Calculated properties

Within transition-state theory on ωB97M-V//r²SCAN+rVV10, the reaction O-H* + Ru(acac)2(CO)2 → O-Ru(acac)(CO)2* + Hacac (Ru(acac)2(CO)2 = bis(acetylacetonato)dicarbonylruthenium) at a full inhibitor layer of bis(dimethylamino)dimethylsilane (bound by SiMe2(NMe2)2 + H* → SiC4H12N* + C2H7N; 0.7 per nm²) on methylated amorphous SiO2 (a model of SiOCH), with 2.8 Si-CH3 and 1.4 OH per nm² (1.45 nm² cell, gas at 10 Pa) (remark: not checked against measurements; from a constrained structure, not a true saddle; one patch of a glass that a learned potential made; the slab may have a lower form; with estimated vibrations) is found to have an Arrhenius activation energy E<sub>a</sub> with the adsorbed state as initial state, T = 250 °C of 1.28 eV, a log10 of the rate constant from the adsorbed state in s⁻¹ at 250 °C of -0.6, a log10 of the backward rate constant (s⁻¹) at 250 °C of 10.8 and a log10 of the reactive sticking probability at 250 °C of -16.0. Within r²SCAN-D4//ωB97X-D3(BJ), gaseous CH2Cl2 (name: dichloromethane) is found to have an adiabatic ionization energy of 10.76 eV. Within r²SCAN+rVV10, the reaction CoCp2 → C10H9Co* + H* (by C-H scission; CoCp2 = bis(cyclopentadienyl)cobalt) at a full inhibitor layer of acetic acid (bound by AcOH → C2H3O2* + ½ H2; 6.7 per nm²), less one molecule per cell, on bare Cu(111) (1.48 nm² cell) (remark: not checked against measurements; the inhibitors move aside, over an unknown barrier) is found to have a TS energy relative to separated reactants of 1.12 eV, an E<sub>TS</sub> − E<sub>IS</sub>, with the adsorbed state as initial state (IS) of 1.93 eV, a change in transition-state energy due to the inhibitor (inhibited − uninhibited, most favorable site on each) of 1.25 eV and a ΔE, separated reactants → adsorbed products of 0.51 eV. A Zn atom (bonded to 4 O and 1 H; to 5 O without the defect; 2.20 Å from the defect) at an O vacancy holding one H (charge -1; as H on metal; the missing O was bonded to 2 Ga and 2 Zn; nearest metals Ga at 1.8 Å, Ga at 2.2 Å, Zn at 2.4 Å, Zn at 2.6 Å and Zn at 2.9 Å) in amorphous multicomponent oxide with In, Ga and Zn cations in a mole ratio of 1:3:6 was studied in r2SCAN (remark: not checked against measurements; a learned potential made the glass; metals trap two of the electrons, and in HSE06 such forms are almost never as stable as charge +1; without the cell's charged background, about 0.2 eV higher per unit of positive charge; with the core hole its sign may differ), where its initial-state Zn 1s binding energy relative to the average for zinc in the defect-free film equals 0.63 eV and its initial-state zinc 1s core-electron binding energy minus that of the same atom without the defect equals 0.36 eV. hydrogen interstitial (H_i) in a-InGaZnO<sub>4</sub> quenched at a rate of 270 K/ps was studied in r2SCAN (remark: a learned potential made the glass; not checked against measurements; the RPA puts such levels lower in energy), where its standard deviation over sites of the (+1/-1) transition level (only hydride configurations counted for charge -1) equals 0.19 eV. Within r2SCAN, the Cu interstitial in ferroelectric orthorhombic ZrO<sub>2</sub> (remark: the spin is unsure; a lower state may be missing) is found to have a number of unpaired electrons in the +3 charge state of 0.0, a number of unpaired electrons in the +2 charge state of 1, a number of unpaired electrons in the +1 charge state of 0.0, a number of unpaired electrons in the -1 charge state of 0.0 and a Cu site-projected magnetic moment inside the PAW augmentation sphere, defect charge +2 of 0.55 Bohr magnetons. A Ge atom occupying a Si lattice site in 3C-SiC in F-43m, no. 216 (N<sub>defect</sub> = 1E+20 cm-3, zero defect charge) was studied in HSE06 (partly with r²SCAN force constants) + T-matrix and Boltzmann transport (remark: the same calculation in r2SCAN missed its lab check), where its average inverse relaxation time for phonon-defect scattering at 2 THz (mass term only) equals 0.19 ns⁻¹, its average inverse relaxation time for phonon-defect scattering at 3 THz (mass term only) equals 1.2 ns⁻¹, its average inverse relaxation time for phonon-defect scattering at 4 THz (mass term only) equals 5.6 ns⁻¹, its average inverse relaxation time for phonon-defect scattering at 6 THz (mass term only) equals 100 ns⁻¹, its average inverse relaxation time for phonon-defect scattering at 8 THz (mass term only) equals 120 ns⁻¹ and its average inverse relaxation time for phonon-defect scattering at 12 THz (mass term only) equals 50 ns⁻¹. the tetragonal polymorph of ZrO<sub>2</sub> (P42/nmc) with tin replacing 25% of the host cations (zero pressure, one Zr<sub>24</sub>Sn<sub>8</sub>O<sub>64</sub> SQS) was studied in r²SCAN+rVV10 (remark: not checked against measurements; the tetragonal cell is distorted, and is tetragonal only on average), where its B<sub>H</sub> equals 172 GPa and its VRH shear modulus equals 67 GPa.